Computed values

| Compound | Symmetry | Case | Theory | Remark | Result |
|---|---|---|---|---|---|
| Nb8Re | No. 139 | P = 4 GPa | GAM | - | density of states within about 0.2 eV of the Fermi energy 1.148 states/eV per atom |
| Rb2CaBr2I2 | No. 139 | - | PET-MAD-S 1.6 (machine-learned potential) | - | formation energy per atom -2.12 eV per atom |
| CuNb2Sb3 | No. 115 | - | PET-OMAD-S (machine-learned potential) | - | elastic tensor component C44 77.64 GPa; Poisson's ratio from the Hill-averaged bulk and shear moduli 0.266; longitudinal sound velocity vl (polycrystalline) 4.978 km/s; shear sound speed (polycrystalline) 2.812 km/s; ΘD (elastic) 347.3 K |
| BiIn2FeO6 | No. 146 | - | DFT (LDA) | not the ground state | largest on-site spin moment 3.866 μB |